methylated amorphous SiO2 (a model of SiOCH), with 2.8 Si-CH3 and 1.4 OH per nm², reaction O-[C3H9Si]* + AlH3(NMe3) → O-AlH2(NMe3)* + [C3H9Si]H (AlH3(NMe3) = trihydrido(trimethylamine)aluminium) at a full inhibitor layer of (dimethylamino)trimethylsilane (bound by SiMe3(NMe2) + H* → SiC3H9* + C2H7N; 0.7 per nm²), 1.45 nm² cell
functional: r²SCAN+rVV10
remark: an unconfirmed saddle; one patch of a glass that a learned potential made; the slab may have a lower form
reacting Si-H distance at the transition state: 1.67 Å
reacting Al-O distance at the transition state: 1.92 Å
reacting Si-O distance at the transition state: 1.96 Å
reacting Al-H distance at the transition state: 1.71 Å